[EAM (force field)] CoPt2Al2 in Imm2, no. 44: volume per atom = 14.5 A^3/atom
[GFN1-xTB (tight binding)] Co2NiSi6 in Fmmm, no. 69: volume per atom = 14.0 A^3/atom